Calculated properties

LaMn3Cr4O12 in P1, triclinic by r2SCAN+U -> calculated density 5.70 g/cm3, decomposition energy (negative if stable) 76 meV/atom
PdPt2B2 in P6_3/mmc, hexagonal by r2SCAN -> calculated energy gap 0.00 eV
NaLi2TaO4 in Pmn2_1, orthorhombic by HSE06 -> calculated min. direct gap 6.53 eV
Ca3Fe3O8 in Cm by r2SCAN+U -> ΔH_f -2.34 eV per atom
FeNi3Al2Si2 in P1, triclinic by r2SCAN -> calculated density 6.20 g/cm3, decomposition energy (negative if stable) 42 meV/atom, cohesion energy 4.88 eV per atom, DOS at E_F 0.26 per eV per atom
BaFe4O7 in P312 by r2SCAN -> magnetic moment per atom 0.00 Bohr magnetons per atom
Rb4Cu4Br8Cl3 in P4/mmm, tetragonal by r2SCAN+rVV10 -> ΔH_f -1.19 eV per atom
Li4Ba3Bi2As2 in Immm by r2SCAN+rVV10 -> magnetic moment per atom 0.00 Bohr magnetons per atom
Co2NiGa in P4/mmm, tetragonal by r2SCAN -> cell volume per atom 11.4 A^3/atom
Sr2CrVO6 in Fm-3m, cubic by r2SCAN -> magnetic moment per atom 0.00 Bohr magnetons per atom
Ti2NbAs3 in P63/mmc by r2SCAN -> cell volume per atom 17.7 A^3/atom
Li14Ba2Pt3 in R-3m, rhombohedral by r2SCAN -> magnetic moment per atom 0.00 Bohr magnetons per atom
CaNi(CN)2 in R-3m, rhombohedral by r2SCAN+rVV10 -> magnetic moment per atom 0.00 Bohr magnetons per atom
Cs2GeSi in C2/c, monoclinic by r2SCAN -> calculated energy gap 1.69 eV
RbTaB2O6 in Cm, monoclinic by PBE -> magnetic moment per atom 0.00 Bohr magnetons per atom
VOs2 in P-6, hexagonal by r2SCAN -> ΔH_f -0.09 eV per atom
La2CrVO6 in C2/m, monoclinic by r2SCAN+U -> cell volume per atom 12.0 A^3/atom
LiV3O4 in Pm-3m, cubic by r2SCAN+U -> magnetic moment per atom 0.00 Bohr magnetons per atom
Ca2LaFe3O8 in R-3m, rhombohedral by r2SCAN+U -> magnetic moment per atom 0.00 Bohr magnetons per atom
Cu2SiP2 in I-42d by r2SCAN -> ΔH_f -0.14 eV per atom
KFe2N2 in I4/mmm, tetragonal, transition: Néel by r2SCAN linear response, mean field -> molecular-field Néel point from a linear-response calculation 1698 K
mu-phase Ta7Fe6 by PBE -> calculated density 13.92 g/cm3, decomposition energy (negative if stable) -8 meV/atom, cohesion energy 6.84 eV per atom, DOS at E_F 1.01 per eV per atom
Hf7O8N4 in P1, triclinic, gap: HSE06, wavelength: 589, thickness: 500 by an independent-particle absorption spectrum (r2SCAN+rVV10, shifted to HSE06's gap) -> calculated absorption onset relative to the band gap 0.12 eV, difference in optical absorption threshold between polarizations 0.07 eV, absorption coefficient at 589 nm 0.00 per μm, theoretical maximum solar cell efficiency for a film 500 nm thick 0.0 %, refractive index at a wavelength of 589 nm 2.36, double refraction for 589 nm light 0.035
Cu2Ni6O7(OH)2 in C2/m, monoclinic by r2SCAN+rVV10 -> ΔH_f -1.07 eV per atom